Q: What does DFT-HSE06 give for C on Si's site near the interface of SiO2 on the polar faces of 4H-SiC (1.3 Å into the amorphous SiO2 from interface 2, the C face, (000-1), of 4H-SiC against SiO2, at a site bonded to 4 O) (remark: one site in one model; a metastable level; involves a charge that breaks a bond of the interface's own; this method missed its lab check)?
A: The transition level above valence band of 4H-SiC (0/-1) is 2.64 eV, the transition level below conduction band of 4H-SiC (0/-1) is 0.49 eV, the transition level above valence band of amorphous SiO2 (0/-1) is 4.94 eV and the transition level below conduction band of amorphous SiO2 (0/-1) is 2.54 eV.